Simulation summary

wurtzite GaN (P63mc), Mg on Ga's site next to S on N's site, charge 0, atom: S with 3 Ga at 2.23 to 2.24 Å and 1 Mg at 2.36 Å, part of the defect by r2SCAN meta-GGA => QTAIM atomic charge of S in the ground state -1.10 e
surface reaction AlH3F_ads → AlH2F_ads + H_ads on RuAl(110), Al/Ru termination by harmonic transition-state theory on optB88-vdW//rev-vdW-DF2 (remark: the same calculation in rev-vdW-DF2 missed its lab check on barriers; the barrier may be too low, as DFT didn't follow the whole path) => log10 of the rate constant of the forward reaction in s⁻¹ at 200 °C 12.6, log10 of the rate constant of the forward reaction in s⁻¹ at 300 °C 12.8, log10 of the rate constant of the forward reaction in s⁻¹ at 400 °C 12.8, log10 of the reverse reaction rate per site in s⁻¹ at unit coverages and 300 °C 4.6
cubic Y2O3 (Ia-3), Al on Y's site next to a vacancy of O, charge -2, C1 symmetry, local vibrational mode: the 2nd highest of 2, mainly a stretch of O-Al by r2SCAN meta-GGA (remark: may lie within the host's longitudinal optical band) => fractional contribution to the mode's kinetic energy from the larger contributor of 2 oxygen atoms 1.83 Å from the defect's aluminum 0.44, proportion of the vibrational mode's kinetic energy localised on the aluminum of the defect 0.13, mode kinetic energy fraction on O at 1.83 Å from the defect Al atom (lower value of 2 such neighbors) 0.11, fraction of the mode's kinetic energy on a nearby O atom 0.02
CoSi (P213, no. 198), bound Br–vacancy pair, with the vacancy on the Co site,, Br next to 7 Si and 6 Co, including the vacancy's formation, Br taken from Br2 gas, removed Co referred to the pure element by r²SCAN+rVV10 on rescaled r²SCAN geometries (remark: not checked against measurements) => solution energy E_sol excluding zero-point energy 8.10 eV, solution energy including r2SCAN zero-point energy 8.12 eV
NH2/diamond(111) with 1 ML of H atop the surface C atoms, coverage 1.14 per nm², reacted: NH3 (with H from the surface, unbound) by HSE06-D3//r²SCAN+rVV10 (remark: not checked against measurements; other products may be lower) => reactive adsorption energy from the gas (negative if exothermic) -0.63 eV
a-InGaZnO (In:Ga:Zn = 5:1:6), Ga atom (bonded to 4 O; 3.55 Å from the defect) at an O vacancy with one H 2.6 Å away (charge -1; as H on metal; the missing O was bonded to 2 In and 2 Zn; the metals nearest to the vacant site are In at 1.6 Å, In at 1.9 Å, Zn at 2.6 Å, Zn at 2.7 Å and Zn at 2.9 Å) by r2SCAN meta-GGA (remark: such values missed their lab check; a learned potential made the glass; it may ionize in a larger cell; metals trap two of the electrons, and in HSE06 such forms are almost never as stable as charge +1) => nuclear quadrupole coupling constant C_Q of ⁷¹Ga -11.7 MHz, EFG asymmetry parameter η 0.84
a-In-Ga-O (cation ratio In:Ga = 2:1), O atom (bonded to 1 In and 2 Ga; 1.79 Å from the defect) at interstitial H (charge +1; as a hydroxyl; nearest metals In at 2.4 Å, In at 2.4 Å, In at 2.7 Å, Ga at 2.7 Å and Ga at 2.9 Å) by r2SCAN meta-GGA (remark: such values missed their lab check; a learned potential made the glass) => nuclear quadrupole coupling constant C_Q of ¹⁷O 3.98 MHz, EFG asymmetry parameter η 0.66
GaN in the P63mc structure containing 6.1×10²⁰ bismuth impurities per cubic centimeter on 1.39% of the nitrogen lattice positions, periodic array of neutral dopants, at the undoped r2SCAN lattice, no spin-orbit coupling by TASK on r²SCAN geometries (remark: not checked against measurements) => doped-to-undoped conduction band velocity ratio at the filling level for one electron per dopant, corrected for supercell band folding 1, spectral weight of the unfolded conduction band at the hypothetical EF for n = N_dopant 94 %, Bi-derived fraction of the conduction band (CB) at the nominal Fermi level for one electron per impurity 0.6 %, fraction of the conduction band on the replaced host atom prior to doping, at the filling level for one electron per dopant 0.9 %
beta-Ga2O3 (C2/m), Fe on Ga's site next to Mg on Ga's site, in its lowest form at each charge by HSE06 hybrid DFT (remark: not checked against measurements) => relaxation volume ΔV_rel of the -1 charge state, Fermi energy at the valence band edge 5.0 Å3, relaxation volume for q = -1, EF at the CBM -2.4 Å3
amorphous In-Ga oxide (In:Ga = 1:2), O atom (bonded to 3 In and 1 Ga; 3.45 Å from the defect) at interstitial H (charge -1; as a hydroxyl; nearest metals In at 2.5 Å, In at 2.5 Å, In at 2.5 Å, Ga at 2.9 Å and Ga at 3.1 Å) by r2SCAN meta-GGA (remark: not checked against measurements; a learned potential made the glass; metals trap two of the electrons, and in HSE06 such forms are almost never as stable as charge +1; includes a lasting rearrangement of the glass; without the cell's charged background, about 0.2 eV higher per unit of positive charge; with the core hole its sign may differ) => initial-state ΔBE(O 1s) vs. the O mean in the defect-free film -0.32 eV, initial-state chemical shift of the O 1s XPS binding energy from the same atom's defect-free value 0.00 eV
gas-phase formation of VH(O)Cl2 and SiHCl3 from VOCl3 and SiH2Cl2 via ligand exchange by transition-state theory with Eckart tunneling on PBE0-D3(BJ)//ωB97X-D3(BJ) (remark: not checked against measurements) => log₁₀ of the second-order rate constant (cm³ molecule⁻¹ s⁻¹) in the infinite-pressure limit at 100 °C -27.7, log₁₀ of the second-order rate constant (cm³ molecule⁻¹ s⁻¹) in the infinite-pressure limit at 200 °C -25.0, log₁₀ of the second-order rate constant (cm³ molecule⁻¹ s⁻¹) in the infinite-pressure limit at 300 °C -23.3, log₁₀ of the second-order rate constant (cm³ molecule⁻¹ s⁻¹) in the infinite-pressure limit at 400 °C -22.1
one V atom on free-standing monolayer 1H-MoS2 with Re in place of one Mo by HSE06+rVV10 on r²SCAN+rVV10 geometries (remark: not checked against measurements; a trap on the path costs more to leave; assumes that the spin changes freely) => barrier to cross the sheet from its landing position 1.09 eV
entrance-channel complex of the gas-phase RhCl3 + SiH3N(CH3)2 → Rh(N(CH3)2)Cl2 + SiH3Cl exchange reaction, singlet by PW6B95-D3(BJ)//ωB97X-D3(BJ) (remark: not checked against measurements; a ground state's spin is unsure) => relative enthalpy at 298 K (vs. separated reactants) -174.6 kJ/mol
a-In-Zn-O (cation ratio In:Zn = 1:3), Zn atom (bonded to 4 O at 1.93 to 2.05 Å), defect-free, quenched sample 5 by r2SCAN meta-GGA (remark: such values missed their lab check; a learned potential made the glass; the sign means little, as η is near 1) => QCC C_Q for Zn-67 21.0 MHz, EFG asymmetry parameter η 0.91
Al2O3 on GaN(0001), N atom (bonded to 1 N at 1.26 Å and 2 Ga at 2.01 to 2.11 Å; 1.6 Å from the defect's centre; 4.6 Å into the GaN from the interface at the Ga face (0001) of GaN) at a Ga vacancy (charge +3; 6.1 Å into the GaN from the interface at the Ga face (0001) of GaN) in a stack by HSE06 ΔSCF (remark: atoms' shifts narrowly missed their lab check; one small model of the interface; the glass has partly ordered; atoms move off their sites) => N 1s CLS vs. the mean BE in the defect-free GaN interior 2.85 eV
the aqueous cleavage of the Ge-Si bond of Ge(SiH3)(OH)2-SiH3 (a cluster model of SiGe) by OH⁻, no further explicit waters, etchant at 1 mol/L, associative path by PBE0-D3(BJ)/SMD//B3LYP-D4 (remark: this method missed its lab check; with so few waters the separated reactants lie too high, so the etchant seems too reactive) => Gibbs free energy of the product complex relative to the separated reactants at 25 °C -38.0 kJ/mol
Sn_Si defect 2.8 Å beneath the Si/Ti-terminated (131) surface of C54 TiSi2, axes a < b < c by BEEF-vdW on rescaled rev-vdW-DF2 geometries (remark: the same calculation in rev-vdW-DF2 missed its lab check on pure metals) => impurity formation energy E_form for Sn in place of Si, relative to the elemental solids α-Sn and Si 1.59 eV, segregation energy relative to the equivalent site 4.6 Å below the surface (negative if this site is favored) 0.07 eV
4H-SiC (P63mc, no. 186), substitutional lanthanum impurity at the silicon site, 4H polytype, quasi-cubic (k) Si site, neutral, 1 unpaired electron, 1e20 defects/cm³, averaged over directions by PBEsol (partly with r²SCAN force constants) + T-matrix and Boltzmann transport (remark: the same calculation in r2SCAN missed its lab check; leaves out scattering by the defect's spin or reorientation; from a small supercell, whose images affect the defect strongly; the force constants are rough; sensitive to a small gap between the defect's levels) => lattice contribution to the thermal conductivity at 200 K 141 W/mK, lattice contribution to the thermal conductivity at 400 K 95.0 W/mK, lattice contribution to the thermal conductivity at 600 K 72.8 W/mK
(2×1)-reconstructed Ge(100) surface with each dimer atom capped by a single Cl, etch step (*Ge)2(*GeCl)GeCl + MeOH(g) → (*Ge)2(*GeCl)Ge(OCH3) + HCl(g) (MeOH replacing Cl), 1.28 nm² cell by RPBE//r²SCAN+rVV10 (remark: r2SCAN+rVV10 missed its lab check on barriers; the saddle may be that of another motion) => reaction barrier measured from the adsorbed initial state 0.72 eV, backward activation energy Ea,b (adsorbed products as reference) 0.43 eV
cerium-doped ZrO2 in the polar Pca2_1 phase, Ce on 12.5% of cation sites, (111) film at -2% biaxial strain, one quasi-random Zr28Ce4O64 cell, uniform polarization reversal with the polar and spacer layers swapping roles by r²SCAN+rVV10 (remark: not checked against measurements) => transition-state energy for polarization switching, relative to the initial polar state 13.6 meV per formula unit, ΔE(reversed − initial), same dopant site occupancy 5.9 meV per formula unit, spontaneous polarization Ps (half the switched charge along c) 48.8 μC/cm2, Ps along the film normal 29.1 μC/cm2
gas-phase dissociative electron attachment e⁻ + VCl3(OtBu) → VCl2(OtBu) + Cl⁻ by PBE0-D3(BJ)//ωB97X-D3(BJ) (remark: not checked against measurements) => thermodynamic threshold energy at 0 K -0.40 eV
diamond cubic Si (Fd-3m), Te on Si's site, neutral, 1e20 defects/cm³ by HSE06 (partly with r²SCAN force constants) + T-matrix and Boltzmann transport (remark: the same calculation in r2SCAN missed its lab check; rough, as its electronic state depends on the k-points; the force constants are rough) => relative reduction in κph (300 K) 66 %, additional thermal resistivity at 300 K 11 m K/kW
adsorbed MoI4 on the Si-terminated (110) surface of Mo3Si at a preadsorbed Si coverage of 8.9 atoms nm⁻², 1.35 nm² cell by RPBE//rev-vdW-DF2 (remark: the same calculation in rev-vdW-DF2 missed its lab check on clean surfaces; it may split as it lands) => adsorption energy penalty vs. the clean surface (positive = weaker binding) 1.24 eV
2H-MoS2, fluorine–nitrogen defect pair (F_S–N_S), 2H polytype, at the measured lattice, charge -1, Cs symmetry, local vibrational mode: the highest of 5 by r2SCAN meta-GGA => proportion of the vibrational mode's kinetic energy localised on the nitrogen of the defect 0.92, fractional contribution to the mode kinetic energy from a Mo neighbour 1.99 Å away from the N of the defect 0.03, polar angle θ of the displacement relative to c (defect N) 83 degrees